Calculated properties

Experiment gives Eu2O3 (B-form, C2/m) an optical gap of 4.9 eV (film, 298 K, UV absorption edge). When B-type Eu2O3 is calculated with HSE06 hybrid DFT, the theoretical least direct gap is 3.17 eV.

When the 99Ru Mössbauer resonance in monoclinic tantalum vanadium ruthenium antimonide TaVRu2Sb2 in Pm is calculated with r2SCAN meta-GGA, the mean isomer shift against Ru metal is -0.17 mm/s.

We ran r2SCAN meta-GGA on orthorhombic intermetallic BaAg3Ga in Imma and found that its theoretical band gap is 0.0 eV.

When CuSO4 (Pnma) is measured, the ordered moment is 0.83 μB (for Cu, 4.2 K). When monoclinic CuSO4 in P21/m is calculated with HSE06 hybrid DFT, the sizes of the largest moments within atomic spheres (Cu) is 0.74 μB.

We ran r2SCAN+rVV10 on trigonal rubidium sodium indium iodide RbNaIn2I8 in P-3 and found that its formation energy is -0.9 eV per atom.

We ran r2SCAN+rVV10 on K3Sr2UTe6 in C2/m and found that its nearest neighbours (U–Te) is 3.02 Å, its nearest neighbours (Sr–Te) is 3.31 Å and its nearest neighbours (K–Te) is 3.45 Å.

We ran r2SCAN meta-GGA on hexagonal intermetallic Sc5MgAl3 in P63/mcm and found that its mean Bader basin volume (Sc) is 13.8 Å³, its mean Bader basin volume (Mg) is 8.6 Å³ and its mean Bader basin volume (Al) is 36.5 Å³.

We ran r2SCAN meta-GGA on La3IrPt in C2/m and found that its electrons per atom (filled shells, Pt 5d) is 8.9 and its band centre from the Fermi level (filled shells, Pt 5d) is -3.73 eV.

When orthorhombic intermetallic CoPt3 in Cmmm is calculated with r2SCAN meta-GGA, the elastic constant (C44) is 126 GPa, the elastic constant (C55) is 75.9 GPa and the elastic constant (C66) is 121 GPa.

When monoclinic FePO4·2H2O in P21/c is calculated with r2SCAN+U, the elastic constant (C44) is 26.5 GPa, the elastic constant (C55) is 28.8 GPa, the elastic constant (C66) is 49.0 GPa, the elastic constant (C15) is 17.5 GPa, the elastic constant (C25) is 6.2 GPa and the elastic constant (C35) is 10.0 GPa.

When triclinic C38H30Cl2O2P2Ru in P-1 is calculated with r2SCAN + spin-orbit coupling, the valence spin splitting is 0.00 meV, the valence spin splitting coefficient α is 0.00 eV Å, the conduction spin splitting is 0.00 meV and the conduction spin splitting coefficient α is 0.00 eV Å.

We ran r2SCAN meta-GGA on monoclinic intermetallic La5Zn2Sn5 in C2/m and found that its states at the Fermi level per eV per atom of its element (La 5d) is 0.82, its states at the Fermi level per eV per atom of its element (La 4f) is 0.065, its states at the Fermi level per eV per atom of its element (Zn 3d) is 0.008, its states at the Fermi level per eV per atom of its element (Sn 5s) is 0.008 and its states at the Fermi level per eV per atom of its element (Sn 5p) is 0.21.

We ran r2SCAN meta-GGA on orthorhombic intermetallic ScPdAg in Cmcm and found that its width of hyperbolic range is 0.00 eV and its mean interband ε2 from 800 to 2500 nm is 27.

When triclinic C12H17NO4 in P-1 is calculated with r2SCAN+rVV10, the electron effective mass is 8.90 electron masses.

When LaEuCuS3 in Pnma is calculated with r2SCAN meta-GGA, the energy above hull is 0.0 meV/atom, the cohesive energy is 5.12 eV/atom and the density is 5.71 g/cm³.

We ran r2SCAN+rVV10 on monoclinic Pb3Se2I2 in C2/m and found that its electron density of states mass is 0.55 m_e, its effective density of conduction states at 300 K is 1e+19 per cm³, its distance to the next conduction band is 0.53 eV, its hole mass is 0.43 m_e, its hole density of states mass is 0.81 m_e and its effective density of valence states at 300 K is 1.8e+19 per cm³.